With rev-vdW-DF2, we obtain for the reaction Ru(cymene)(tmm)* → Ru(cymene)* + tmm* on Ru(0001) precovered with 5.0 H per nm² (1.59 nm² cell, cymene: p-cymene, tmm: trimethylenemethane) (remark: the search may have missed a lower arrangement of the layer; DFT didn't follow the whole path) a breaking Ru-C bond distance at the TS of 2.16 angstrom, an imaginary frequency of the transition state (magnitude, rigid slab) of 235 cm⁻¹, a net atomic Bader charges summed over the adsorbate in the transition state of 0.12 e and an E_ZPE(TS) − E_ZPE(IS) of -0.14 eV. With r2SCAN ΔSCF on r2SCAN+rVV10 geometries, we obtain for a C atom (bonded to 3 H and C; 1.6 Å above the adsorbate-free surface's top heavy atom) of intact adsorbed AlEt3 on β-Si3N4(0001) carrying 6.0 F nm⁻² and 6.0 NH nm⁻² (coverage 0.67 per nm²) (remark: its lab check passed, but had no case like this; at best metastable, as a reacted form is lower) a C 1s core ionization energy (relative to the vacuum level of the surface with no adsorbate, calibrated using one experimental peak) of 289.37 eV. Calculations on a gain peak (mostly the O-H stretch of weakly hydrogen-bonded OH bonded to Si; the higher in wavenumber of 2 such) in the infrared difference spectrum (after less before, reacting groups only, field normal to the surface, 20 cm-1 line width) of the step O-H* + HfCp2Me2 → O-Hf(C5H5)2Me* + CH4 on α-cristobalite SiO2(101) with a single-silanol density of 4.9 nm⁻² (1.6 nm² cell) with r2SCAN+rVV10 (remark: such values missed their lab check in r2SCAN+rVV10; the product may have lower forms) yield a harmonic frequency of 3727 cm⁻¹. Calculations on Mn substituting for Al at the coincidence interface of Al-terminated θ-CuAl2(001) with two sheets of graphene (one solute atom per 1.08 nm², matched at 3:20 surface cells, rotated by 15°, graphene strained by 3.5% and -0.4%) with r2SCAN+rVV10 (remark: not checked against measurements; an idealized interface, with no sites tried inside the graphene) yield a surface segregation energy of a substitutional solute from bulk CuAl2 onto the CuAl2 fracture surface (< 0 when bound) of 0.00 eV. With G0W0@ωB97X-D3(BJ)//ωB97X-D3(BJ), we obtain for gaseous GeMe3(OPh) (name: trimethyl(phenoxy)germane) an ionization energy of occupied level 19, counted from the highest, degenerate levels grouped of 19.6 eV. Calculations on the transition state of the gas-phase reaction Ru(dmpd)2 + Si(NH2)4 → Ru(dmpd)(NH2) + Si(NH2)3(CH(C(CH2)(CH3))2) (singlet path; second reactant: a molecular model of an amino group; surface modeled: silicon nitride; dmpd: 2,4-dimethylpentadienyl) with ωB97X-D3(BJ) (remark: another of the model's groups binds in the highest saddle, which may lie too low) yield a length of the Ru-C bond being cleaved of 2.47 angstrom, a Mayer bond order (MBO) of the Ru–C bond being broken of 0.31, a length of the Si-N bond being cleaved of 1.78 angstrom, a Mayer bond order (MBO) of the Si–N bond being broken of 0.96, an incipient Ru–N bond distance of 2.15 angstrom and a BO_Mayer(Ru–N) of the forming bond of 0.44. Calculations on lithium diffusion via vacancies in Ti3SiC2 (P63/mmc) (on Si's site, paired with a vacancy of Si) with r²SCAN (remark: not checked against measurements) yield a solute–vacancy binding enthalpy at 0 K (positive when the pair is bound) of -0.04 eV. Calculations on the band of the Si-O stretch of OH bonded to Si (the higher in wavenumber of 2 such; 3 modes per cell) on amorphous Si2N2O with 1.7 NH2, 3.4 OH and 3.4 NH per nm² (1.2 nm² cell) with r2SCAN+rVV10 (remark: one small patch, and a learned potential made the glass) yield a d_avg of the bonds involved in the stretching mode of 1.626 angstrom, a bond-projected interatomic force constant in Cartesian coordinates of 27.3 eV/Å² and a contribution of the assigned motion to the band of 43 %. Calculations on an O atom (bonded to 1 In and 3 Zn; to 2 In and 3 Zn without the defect; 3.95 Å from the defect) at interstitial H (charge +1; as a hydroxyl; nearest metals Zn at 2.4 Å, Zn at 2.5 Å, Zn at 2.5 Å, Zn at 2.6 Å and Zn at 2.6 Å) in amorphous indium-zinc oxide (1:5 In:Zn) with r²SCAN (remark: such values missed their lab check; a learned potential made the glass; includes a lasting rearrangement of the glass) yield a C_Q (e²qQ/h) of ¹⁷O of 2.45 MHz and a quadrupole asymmetry parameter η of 0.44. With PBEsol on r2SCAN geometries, we obtain for germanium diffusion via vacancies in RuSi (Pm-3m) (on Ru's site, paired with a vacancy of Ru) (remark: not checked against measurements; may not be converged with the cell's size) a solute–vacancy binding enthalpy at 0 K (positive when the pair is bound) of 0.30 eV. Calculations on an ordered monolayer of the carboxylic acid C8H8O2 (R-COOH → RCOO* + ½ H2, R = benzyl) on bare (0001)-oriented cobalt surface (3.17 molecules per nm², 1 per cell) with optB88-vdW on rev-vdW-DF2 geometries (remark: this kind of calculation missed its lab check; such changes were mostly too negative; noisy by about 0.05 eV) yield a work function shift ΔΦ on coating of -1.12 eV. With rev-vdW-DF2, we obtain for an ordered monolayer of the alkyne C10H18 (R-C≡CH → RCC* + ½ H2, R = octyl) on bare Ir(111) (3.93 molecules per nm², 1 per cell) (remark: not checked against measurements; a thicker slab probably binds a little more strongly) a grafting energy per molecule from the vapour onto the ungrafted surface (favourable when negative) of -2.30 eV and a monolayer formation energy per unit area from the uncoated surface and the gas (negative if favourable) of -9.0 eV/nm². With PBEsol ΔSCF on r2SCAN+rVV10 geometries, we obtain for a C atom (in CH3O; bonded to 3 H and O) of the adsorbed product of the step OH* + MeOH → OMe* + H2O on In2O3(111) (bixbyite, hydroxylated, bridging OH: 3.4 nm⁻²) (coverage 0.56 per nm²) (remark: the product may have lower forms) a C 1s core ionization energy (relative to the vacuum level of the surface with no adsorbate, calibrated using one experimental peak) of 290.33 eV. Calculations on Mo in place of Al at the NiAl(110)/AlN(000-1) (wurtzite, N-terminated) coincidence interface (one solute atom per 0.93 nm², matched at 8:11 surface cells, rotated by 12.4°, AlN strained by 3.7% and -2.7%) with RPBE (remark: not checked against measurements; an idealized interface, with no sites tried inside the AlN) yield a ΔE_seg for the lowest-energy segregation site, bulk NiAl substitutional reference (negative = attractive) of -0.45 eV. Calculations on bond scission in adsorbed C2H6 to give 2 CH3* on the Al/Ru-terminated surface of RuAl(110) with RPBE//rev-vdW-DF2 (remark: only an estimate, as no saddle converged) yield a transition-state energy referenced to the vapour-phase reactant of 2.77 eV. With HISS, we obtain for nitrogen incorporated in place of oxygen in an amorphous Ga-Zn-O network (Ga-to-Zn ratio of 1 to 1) (at an O site originally bonded to Ga at 1.85 Å, Ga at 1.86 Å, Ga at 1.87 Å) (remark: a learned potential made the glass; not checked against measurements, and a related check on crystals missed; one site in one model) an energy of reaction of ½N2 with the oxygen vacancy of charge 0 to give a filled site of charge -1 (Fermi level at the bottom of the conduction band, negative if energetically favourable) of -0.74 eV and an energy of reaction of ½N2 with the oxygen vacancy of charge +2 to give a filled site of charge -1 (Fermi level at the bottom of the conduction band, negative if energetically favourable) of -3.44 eV. With r2SCAN+rVV10, we obtain for the point defect Cu_Al in Al2SbAs (P-4m2) (an ordered alloy) (remark: the spin is unsure) a number of unpaired electrons in the 0 charge state of 0.0, a number of unpaired electrons in the -1 charge state of 1 and a number of unpaired electrons in the -2 charge state of 0.0. With r²SCAN, we obtain for the Cd_Ga-Be_i associate in GaN (charge +1, C1 but nearly Cs symmetry, local vibrational mode: the 4th highest of 7, in a phonon gap) a KE(defect Be)/KE(mode) of 0.26, a fraction of the mode's kinetic energy on one N atom 1.68 Å from the defect Be atom of 0.24, a fraction of the mode's kinetic energy on one N atom 1.67 Å from the defect Be atom of 0.21, a mode KE fraction on one Ga (2.21 Å from defect Be) of 0.05, a fraction of the mode's kinetic energy on one N atom 1.60 Å from the defect Be atom of 0.04 and a squared amplitude of the normalized mass-weighted eigenvector on a N atom close to the defect of 0.03. With HSE06//r2SCAN+rVV10, we obtain for initially bare rutile GeO2(110), after replacing 5.6 O per nm² by S (1.07 nm² cell) (remark: a rebuilt layer, which a real surface needn't reach; sensitive to the slab's thickness) a shift of the vacuum level from the unmodified surface, relative to the potential deep in the slab of -0.20 eV. With r²SCAN, we obtain for the point defect Ga_B in TaB2 (P6/mmm) a Ga Bader charge of -0.41 e, an atomic magnetic moment of gallium of 0 μB, a relaxation volume of 11.2 Å^3 and a minimum Ga-B distance of 1.97 angstrom. Calculations on a Zn atom (bonded to 4 O at 1.98 to 2.18 Å) in a-In–Ga–Zn–O with cation ratio In:Ga:Zn = 1:1:2 (defect-free, quenched sample 8) with r2SCAN with semicore states (remark: such values missed their lab check; a learned potential made the glass) yield a ⁶⁷Zn NMR quadrupolar coupling parameter C_Q of 19.4 MHz. Calculations on interstitial H near the interface of amorphous Al2O3 on amorphous SiO2 (4.7 Å into the amorphous SiO2 from interface 1, bonded to 1 O at charge +1, bonded to 1 Si at charge -1) with HSE06 (remark: one site in one model; the H stays a proton, with its electrons on the stack's own atoms; this method missed its lab check) yield a Fermi contact coupling of 29Si at the atom carrying the most spin, charge state 0 of -1100.3 MHz. With LC-ωPBE-D3(BJ)/SMD//B3LYP-D4, we obtain for the aqueous Ge(OH)-OGeOH + HF2⁻ reaction (Ge–O cleavage, GeO cluster model) (3 further explicit waters, etchant at 1 mol/L, associative path) (remark: this method missed its lab check; no saddle was found, so a constrained structure stands in for it; in ωB97M-V/SMD it lies below a neighboring minimum, so is no barrier from that side) a Gibbs free energy of the first transition state (Ge-F bond formation and H transfer) relative to the separated reactants at 25 °C of 28.0 kJ mol⁻¹. Calculations on a C atom (in C2H6Si; bonded to 3 H and Si, and to Ta of the surface) of reacted SiMe3Cl (split into C2H6Si (on Ta), CH3 (on Ta) and Cl (on Ta)) on bare θ-TaN(0001), ending in Ta (coverage 1.12 per nm²) with r2SCAN ΔSCF on r2SCAN+rVV10 geometries (remark: not checked against measurements; the surface is metastable, as it has a lower form; other products may be lower) yield a vacuum-referenced C 1s binding-energy shift (work function of the adsorbate-free surface added) vs. C bonded to 3 H and Si in gas-phase trimethylsilyl chloride of -1.21 eV, an initial-state part of the C 1s shift (relative to C bonded to 3 H and Si in gaseous SiMe3Cl, after adding the adsorbate-free surface's work function) of 1.78 eV and a final-state (screening) part of the C 1s shift (relative to C bonded to 3 H and Si in gaseous SiMe3Cl, after adding the adsorbate-free surface's work function) of -2.99 eV.